Computed values

Compound; System; Method; Zero phonon line (electron capture at charge +1) [eV]; Relaxation energy (electron capture at charge +1) [eV]; Emission peak if radiative (electron capture at charge +1) [eV]; Emission width at 300 K (electron capture at charge +1) [eV]
chalcopyrite cadmium tin phosphide; Sn-site vacancy; r²SCAN+rVV10 with HSE06 band edges; 0.90; 0.15; 0.75; 0.22